Computed values

Within r2SCAN+rVV10, a loss peak (mostly the Si-H stretch of SiH bonded to three Mo) in the infrared difference spectrum (after less before, reacting groups only, field normal to the surface, 20 cm-1 line width) of the step SiH3* → SiH2* + H* (earlier: SiH4 dissociates at its bond to H) on bare Mo(110) (1.1 nm² cell) (remark: not checked against measurements; the product may have lower forms) is found to have an infrared intensity lost (per cell, as that of one line of the same height) of 30 km/mol.
A loss peak (mostly the scissor of NH2 bonded to Si; the lower in wavenumber of 2 such) in the infrared difference spectrum (after less before, reacting groups only, field normal to the surface, 20 cm-1 line width) of the step N-H* + Hf(NMe2)4 → N-Hf(NMe2)3* + HNMe2 on a-Si₃N₄ surface model with NH₂ and NH terminations (areal densities of 4.3 and 4.3 nm⁻², respectively) (1.2 nm² surface cell) was studied in r2SCAN+rVV10 (remark: not checked against measurements; one small patch, and a learned potential made the glass; the product may have lower forms), where its infrared intensity lost (per cell, as that of one line of the same height) equals 19 km/mol.